Computed values

## Hf3SSe2Te3 [P3m1, no. 156], -4.5% biaxial strain in the (0001) plane
MS-B86bl results
D(E) averaged from about 0.2 eV below to about 0.2 eV above E_F: 0.263 states/eV per atom